Computed values

transition state of the gas-phase protolysis SiF2(CH3)(N(CH3)2) + HF → SiF3N(CH3)2 + CH4, singlet path by ωB97X-D3(BJ) -> Si···C separation in the bond undergoing cleavage 2.07 angstrom, Mayer bond index of the breaking Si···C bond 0.72, H···F separation in the bond undergoing cleavage 1.19 angstrom, Mayer bond index of the breaking H···F bond 0.39, incipient Si–F bond distance 1.93 angstrom, Mayer bond order of the forming Si-F bond 0.54
gas-phase insertion reaction of GeH2 with Si(CH3)4 giving CH3GeH2Si(CH3)2CH3 by ωB97X-D3(BJ) -> Si–C interatomic distance for the bond that reacts in the first reactant 1.88 angstrom, Si–C Mayer bond order in the first reactant (reacting bond) 1.12, Hirshfeld charge q_Si in reactant 1 0.39 e
transition state of the gas-phase ligand exchange PtH2(CH3)Cp + SiH4 → PtH3Cp + SiH3CH3, singlet path by ωB97X-D3(BJ) -> incipient Si–C bond distance 2.43 angstrom, Mayer bond order of the forming Si-C bond 0.47
InH(CH3)2 + SiH4 → InH2(CH3) + SiH3CH3 TS (ligand exchange, gas phase), singlet path by ωB97X-D3(BJ) -> incipient Si–C bond distance 2.23 angstrom, Mayer bond order of the forming Si-C bond 0.63
gas-phase silylation Mo(CH2CHCH2)Cp(CO)2 + Si2Cl6 → Mo(SiCl3)Cp(CO)2 + SiCl3CH2CHCH2 by ωB97X-D3(BJ) -> Si–C internuclear separation for the new bond in the second-listed product 1.85 angstrom, second-product Mayer bond order for the newly created Si–C bond 1.10, Si Hirshfeld charge (product 2) 0.36 e